- O vacancy near the interface of SiO2 on Si(001) under 1.5% biaxial tension, 2.7 Å into the amorphous SiO2 from interface 1, at a site bonded to 2 Si: r2SCAN (remark: one site in one model; shallow levels aren't counted) q for all EF within the Si band gap 0.00 e
- AlCl3 adsorbed on fluorinated rutile TiO2(110), with 5.2 terminal F and 5.2 bridging F per nm², coverage 0.87 per nm², intact: r²SCAN+rVV10 (remark: the gap nearly closes, so it's sensitive to the cell and method; the surface is metastable, as it has a lower form) E_def(surface) 0.43 eV, deformation energy of the adsorbate 0.34 eV, interaction energy between the deformed adsorbate and the deformed surface -1.90 eV, nonlocal correlation contribution to the adsorption energy (dispersion) -0.32 eV, adsorption-induced change in zero-point energy 0.03 eV, largest harmonic wavenumber of the adsorbed species 558 cm^-1
- gas-phase reaction Ir(EtCp)(chd) → Ir(chd) + EtCp, chd: 1,3-cyclohexadiene: ωB97M-V//PBE0-D3(BJ) (remark: not checked against measurements) ΔHr(T = 298 K) 532.2 kJ mol⁻¹
- amorphous SiO₂ with 4.1 OH/nm², reaction C7H18NO2Si* + H* → C3H9N + C4H10O2Si* at a full inhibitor layer of (3-aminopropyl)triethoxysilane (bound by APTES + H* → SiC7H18NO2* + C2H6O; 1.4 per nm²), 1.45 nm² cell: transition-state theory on HSE06-D3(BJ)//r²SCAN+rVV10 (remark: r2SCAN+rVV10 missed its lab check on layers' densities and losses; a higher saddle may lie on the way; one patch of a glass that a learned potential made; the saddle covers only part of the step; the slab has a lower form) Arrhenius parameter Ea for the forward rate constant at 250 °C 2.49 eV, common logarithm of the forward-reaction rate coefficient in s⁻¹ at 250 °C -9.9, lg(k_rev/s⁻¹), T = 250 °C -5.9